Simulation summary

We ran PBEsol on a chromium-on-tungsten substitution in W2C (P-31m, No. 162) (1 in 18) and found that its substitution energy is 0.01 eV. When K2AgAuZrTe4 (C222, No. 21) is calculated with BLYP (remark: doubtful), the hole effective mass m_h* harmonically averaged over directions is 0.824 m_e.